Calculations on Si₀.₅₇La₀.₃Mg₀.₁₃OxNy glass (N/(N+O) = 0.55) with r2SCAN+rVV10 (remark: a learned potential made the glass) yield a density of 4.313 g/cm³, a Young's modulus of 117 GPa, a mean coordination of the cations of 4.95, a mean bond length of 2.119 Å and a formation energy of -2.18 eV/atom.
With r2SCAN+rVV10, we obtain for amorphous Hf79Lu21 oxide (remark: a learned potential made the glass) a density of 9.338 g/cm³, a Young's modulus of 136 GPa, a mean coordination of the cations of 6.34, a mean bond length of 2.131 Å and a formation energy of -3.74 eV/atom.